First-principles data

When polar orthorhombic Hf₀.₅Zr₀.₅O₂ (space group 29) with cation-site Mg at 6.25% and compensating O vacancies on 3.12% of the O sublattice ((001) epitaxial film, biaxial strain of +2%, alloy modelled by one Hf₁₅Zr₁₅Mg₂O₆₂ SQS, spatially uniform switching where the spacer layers turn polar and the polar layers turn into spacers) is calculated with r2SCAN+rVV10 (remark: this method missed its lab check; real films switch at far lower fields), the theoretical intrinsic coercivity from the steepest slope of the polarization-reversal path, forward is 23.7 MV/cm and the intrinsic switching field from the maximum slope of the energy path, backward is 19.9 MV/cm.

When polar orthorhombic Hf₀.₅Zr₀.₅O₂ (space group 29) with cation-site La at 12.5% and compensating O vacancies on 3.12% of the O sublattice (uniform cation-plane-crossing switching path through Pbcm (oxygen crosses), (001) film, ε_biax = +2%, one quasirandom Hf₁₄Zr₁₄La₄O₆₂ cell) is calculated with r2SCAN+rVV10 (remark: this method missed its lab check; the polar phase is strongly distorted; includes an atom's hop to another site; real films switch at far lower fields), the theoretical intrinsic coercivity from the steepest slope of the polarization-reversal path, forward is 15.9 MV/cm and the intrinsic switching field from the maximum slope of the energy path, backward is 31.4 MV/cm.

When polar orthorhombic (Pca21) ZrO₂ with Sn on 6.25% of the cation sites ((111) thin film, in-plane biaxial strain +2%, one Zr₃₀Sn₂O₆₄ quasirandom supercell, homogeneous ferroelectric switching with the path passing through the tetragonal polymorph) is calculated with r2SCAN+rVV10 (remark: this method missed its lab check; real films switch at far lower fields), the theoretical intrinsic coercivity from the steepest slope of the polarization-reversal path, forward is 7.1 MV/cm and the intrinsic switching field from the maximum slope of the energy path, backward is 7.6 MV/cm.

We ran LDA on wurtzite GaN with Zn on 8.33% of the cation sites and Zr on 8.33% of the cation sites ((0001) film at 0% biaxial strain, one quasi-random Ga40Zn4Zr4N48 cell, uniform polarization reversal through the layered hexagonal structure) (remark: the same calculation in r2SCAN+rVV10 missed its lab check; real films switch at far lower fields) and found that its theoretical intrinsic coercivity from the steepest slope of the polarization-reversal path, forward is 37.1 MV/cm and its intrinsic switching field from the maximum slope of the energy path, backward is 36.8 MV/cm.